## In$_2$Ga$_3$P$_3$S$_3$ (space group Pm, no. 6), neutral Va$_\text{S}$ (2-fold site), 33-atom supercell, referenced to the pure elements
PBEsol results
defect formation energy: 1.1 eV

## Ti$_5$NbRu$_6$ (space group Immm, no. 71), neutral Va$_\text{Ti}$ (site 2 of 3), 24-atom supercell, referenced to the pure elements
HSE06 results
remark: doubtful: it includes the strain energy of another functional's geometry
defect formation energy: 3.7 eV